DFT results

Formula  Symmetry  System  Method  Remark  Result
SrCaAu<sub>4</sub>Al<sub>2</sub>  C2/m  -  r2SCAN  -  density of states within about 0.4 eV of the Fermi level 0.399 states/eV per atom; energy of mixing from CaAu2Al and SrAu2Al in the P63/mmc structure 13.77 meV/atom
Ga6AlAs7  R3  neutral As vacancy (site 1 of 3), 42-atom cell  r2SCAN  -  mean outward shift of the defect site's first shell of neighbours -0.256 Å; largest shift of a host atom 0.301 Å
HfTiNb<sub>4</sub>Ga<sub>6</sub>  C2/m  -  r2SCAN+SOC  doubtful: it includes the strain energy of another functional's geometry  energy of mixing from TiNb2Ga3 and HfNb2Ga3 in the Cmmm structure 6.670 meV/atom
TiSiC2  P-4m2  -  r2SCAN  -  calculated smallest direct gap 0.524 eV
(11-20)-oriented Zn<sub>4</sub>SSe<sub>2</sub>Te surface  R3m  4.0 Å film  MACE-MPA-0 (machine-learned potential)  -  surface energy 0.19 J/m2
Cu2Sb-type MnAlGe  -  Pb substituting for Ge (Pb<sub>Ge</sub>), 1 in 8  vdW-DF-cx  -  density of states within about 0.4 eV of the Fermi level 0.518 states/eV per atom; spin polarisation near the Fermi level -11.72 %; net spin moment of the cell 16.8 μB; largest spin moment on one atom 2.179 μB
Ca<sub>2</sub>AuZn<sub>4</sub>Si<sub>3</sub>  P-4m2  neutral native Au interstitial (Au<sub>i</sub>), 30-atom cell  r2SCAN  -  density of states within about 0.4 eV of the Fermi level 0.212 states/eV per atom
CaIrGa<sub>3</sub>  I4mm  -  r2SCAN  -  lattice constant a 4.254 Å; lattice constant c 10.64 Å; density 7.617 g/cm³; mean distance to the nearest neighbour 2.593 Å; shortest distance between two atoms 2.412 Å